Computed values

| crystal | method | remark | log10 of the forward rate constant in s⁻¹ (200 °C, per site at unit coverages) | log10 of the forward rate constant in s⁻¹ (300 °C, per site at unit coverages) | log10 of the forward rate constant in s⁻¹ (400 °C, per site at unit coverages) | log10 of the backward rate constant in s⁻¹ (300 °C, per site at unit coverages) |
|---|---|---|---|---|---|---|
| reaction Ru(C2H5)Cp(CO)2* + H* → RuCp(CO)2* + C2H6* on Ru(10-15) | harmonic transition-state theory on optB88-vdW//rev-vdW-DF2 | the same calculation in rev-vdW-DF2 missed its lab check on barriers; a much lower path may exist | -9.4 | -5.3 | -2.5 | -19.6 |